Simulation summary

compound  system  method  remark  Bader effective charge of the Ge being attacked [e]  leaving Se Bader charge [e]  AIM charge on the chlorine atom from the reactant molecule [e]  Bader charge of the transferred hydrogen [e]
GeSe in the amorphous state  reaction Ge-Se + HCl → Ge-Cl + H-Se of one molecule with one Ge-Se bond, at one 2.4 Å bond picked as typical, with the attacked Ge bonded to 2 Se and 2 Ge, and the leaving Se to 2 Ge at an angle of 96° to the bond, at the transition state  r2SCAN+rVV10  a learned potential made the glass; other bonds change too; the highest of 2 saddles; the attacked bond doesn't fully break  0.52  -0.14  -0.62  0.02